HISS run on PbSn5Se6 (C2/m), +1.2% shear strain between [001] and [010] finished: E_strained − E_unstrained = 0.406 meV atom⁻¹, stress in shear = 0.407 GPa